The point defect C_N (site 2 of 2) in iridium dinitride (P21/c, monoclinic) (substituted fraction x = 1/24) was studied in DFT-PBEsol, where its substitutional energy equals 1.03 eV.

Within DFT-PBEsol, the point defect Al_Zn in Pt3Ti2Zn2 (R-3m, rhombohedral) (substituted fraction x = 1/8) is found to have a substitutional energy of -0.55 eV.

The point defect As_Si (site 2 of 3) in ordered Sn0.0625Ge0.75Si0.1875 (P3m1, trigonal) (substituted fraction x = 1/9) was studied in SevenNet-l3i5 (machine-learned potential), where its substitutional energy equals 0.11 eV.

The point defect Sc_Bi (6-fold site) in laitakarite (Bi4Se3) (substituted fraction x = 1/16) was studied in HSE06+D3(BJ), where its substitutional energy equals -3.46 eV.

Within PBEsol+D3(BJ), the point defect B_Si (site 1 of 4) in ordered Sn0.2Si0.8C (P3m1, trigonal) (substituted fraction x = 1/16) (remark: doubtful: it includes the strain energy of another functional's geometry) is found to have a substitutional energy of 2.45 eV.

The point defect P_Se (site 1 of 2) in Hg2SeTe3Zn2 (Pm, monoclinic) (substituted fraction x = 1/4) was studied in DFT-HSE06 (remark: doubtful: it includes the strain energy of another functional's geometry), where its substitutional energy equals 1.54 eV.

The point defect Bi_Se in Nb2Pt3S8Se2 (P-3m1, trigonal) (substituted fraction x = 1/6) was studied in SevenNet-0 (machine-learned potential) (remark: doubtful: it includes the strain energy of another functional's geometry), where its substitutional energy equals -0.31 eV.

Within DFT-HSE06, the point defect Ga_Pt in 1T-platinum ditelluride (substituted fraction x = 1/9) (remark: doubtful: it includes the strain energy of another functional's geometry) is found to have a substitutional energy of 0.96 eV.

Within r2SCAN+D3(BJ), the point defect Sc_Ca in CaHf2N4Zn (Cmcm, orthorhombic) (substituted fraction x = 1/4) is found to have a substitutional energy of -0.09 eV.

Within DFT-PBEsol, the point defect Pb_Sn in HfSnZr (P4/nmm, tetragonal) (substituted fraction x = 1/8) is found to have a substitutional energy of 0.83 eV.

The point defect Hf_Gd in L21 GdInPd2 (substituted fraction x = 1/8) was studied in DFT-PBEsol, where its substitutional energy equals 0.17 eV.

Within SOGGA, the point defect Ga_Zn (site 1 of 2) in ordered Mg0.2Zn0.8Te (I-4m2, tetragonal) (substituted fraction x = 1/12) (remark: doubtful: it includes the strain energy of another functional's geometry) is found to have a substitutional energy of 1.10 eV.

The point defect Zn_Mg (site 2 of 2) in β-magnesium molybdate (C2/m, monoclinic) (substituted fraction x = 1/4) was studied in optB88-vdW (remark: doubtful: it includes the strain energy of another functional's geometry), where its substitutional energy equals 3.27 eV.

The point defect Se_Fe in FeLa2LiO6 (R-3, rhombohedral) (substituted fraction x = 1/4) was studied in DFT-r2SCAN (remark: not the ground state; doubtful), where its substitutional energy equals 1.93 eV.

The point defect P_Se in HfSe6Sn2 (R-3, rhombohedral) (substituted fraction x = 1/24) was studied in r2SCAN+D3(BJ), where its substitutional energy equals 2.16 eV.

Within DFT-r2SCAN, the point defect Zn_Ga in AgGaSTe (Cc, monoclinic) (substituted fraction x = 1/8) is found to have a substitutional energy of 0.59 eV.